DFT results

* rhombohedral NbBSi2 (space group R3m), (0001) plane strained biaxially by +3%, remaining dimensions unchanged: PBEsol mean distance to the nearest neighbour 2.331 Å, shortest distance from Nb to its first shell of neighbours 2.327 Å, longest distance from Nb to its first shell of neighbours 2.750 Å
* PbSe, nanosheet: PBEsol mean distance to the nearest neighbour 2.787 Å, height between the outermost atoms 2.825 Å, lattice constant a 4.322 Å, mean distance from the Pb site to its 5 nearest neighbours 3.003 Å